We ran HSEsol on orthorhombic TiNi (space group No. 62) and found that its density of states within about 0.2 eV of the Fermi level is 0.311 states/eV per atom.
When a neutral hafnium-site vacancy in tetragonal Ni5HfSc4 (space group No. 123) (40-atom host supercell, chemical potentials taken from the elemental phases) is calculated with SevenNet-l3i5 (machine-learned potential), the formation energy is 2.21 eV.
When orthorhombic ordered Ga0.5Al0.5As (space group No. 44) is calculated with r2SCAN meta-GGA, the density of states within about 0.2 eV of the Fermi level is 0.346 states/eV per atom.
When the (010) face of monoclinic MoZr2HfC4 (space group No. 12) (8.1 Å thick film) is calculated with r2SCAN meta-GGA, the density of states within about 0.2 eV of the Fermi level is 0.340 states/eV per atom.
When Ag substituting for Ru (site 1 of 3) in Ru2Ge3 (space group P-4c2) (6.25% Ag) is calculated with r2SCAN meta-GGA, the lattice constant a is 5.777 Å, the lattice constant c is 9.264 Å, the mean distance from the doped site to its 6 nearest neighbours is 2.590 Å and the change in volume per atom is 1.306 %.
We ran r2SCAN meta-GGA on the (10-10) surface of Fe3In (space group P63/mmc) (9.3 Å film) (remark: doubtful: two programs disagree under PBEsol) and found that its shortest distance between two atoms is 2.377 Å.
We ran DFT (PBEsol) on substitutional vanadium on the niobium site (site 2 of 2) in monoclinic Nb2GeO6 (space group No. 9) (1-in-8 replacement) and found that its theoretical widest gap near the Fermi level is 1.353 eV and its theoretical gap between filled and empty levels is 1.353 eV.
When substitutional hafnium on the tantalum site in 2H-tantalum disulfide (1-in-8 replacement) is calculated with r2SCAN+D3(BJ) (remark: doubtful: the cells may differ in a second way, such as a distortion that only some of them made, so their differences needn't come from the stated change), the density of states within about 0.4 eV of the Fermi level is 0.518 states/eV per atom.
When the (010) face of monoclinic CuNi3 (space group No. 12) (7.4 Å thick film) is calculated with MEAM (force field), the surface energy is 1.83 J/m2.
When the (100) surface of Ba2TaAs3 (space group Cmcm) (19.2 Å film) is calculated with r2SCAN meta-GGA, the work function is 2.01 eV.
We ran r2SCAN+rVV10 on a neutral carbon-site vacancy in rhombohedral CrRbC2O6 (space group No. 148) (supercell of 40 atoms) and found that its theoretical widest gap near the Fermi level is 1.109 eV and its theoretical gap between filled and empty levels is 0.073 eV.
When a (100) thin film of RhLaSb2 (thickness ≈ 13 Å, indices referred to the ordered cell, Ce substituted for the outermost La) is calculated with r2SCAN meta-GGA, the density of states within about 0.2 eV of the Fermi level is 0.634 states/eV per atom, the spin polarisation near the Fermi level is 5.57 % and the largest spin moment on one atom is 1.040 μB.